We ran HSE06 on Hf on Ge's site next to P on Ge's site in α-quartz GeO2 in P3121 (remark: the host may rearrange around Hf_Ge–P_Ge(-1)) and found that its (-/+) thermodynamic transition level above the valence band edge is 5.12 eV and its (-/+) thermodynamic transition level below the conduction band edge is 0.35 eV.
We ran r2SCAN with HSE06 band edges on a S substitutional on O in KPO3 (potassium metaphosphate) in P21/c, monoclinic (4e site (0.27, 0.55, 0.03)) (remark: further charges may be stable) and found that its (0/2+) thermodynamic transition level above the valence band edge is 1.39 eV and its (0/2+) thermodynamic transition level below the conduction band edge is 5.65 eV.
When a (103)-oriented Ni2DyP2 surface in I4/mmm, tetragonal (terminated by Ni over P) is calculated with r2SCAN, the scalar surface stress ½ Tr f (positive if tensile) is 1.8 N/m.
We ran r2SCAN with HSE06 band edges on the As vacancy in CuPt-ordered GaAs0.5P0.5 in R3m, rhombohedral (remark: further charges may be stable) and found that its ZPL energy for electron capture by the 0 charge state is 1.07 eV, its relaxation energy for electron capture in charge state 0 is 0.25 eV, its mean phonon energy Eph for capture of an electron by the 0 charge state is 23 meV, its classical nonradiative multiphonon (NMP) barrier for electron capture in charge state 0 is 0.66 eV, its Eem (radiative e⁻ capture, initial charge 0) is 0.81 eV and its spectral width of the emission at T = 300 K (e⁻ capture, initial q = 0) is 0.28 eV.